crystal, space group, functional, calculated VBM–CBM gap [eV]
GeSi₂O₆, "C2/c, monoclinic", r2SCAN, 5.40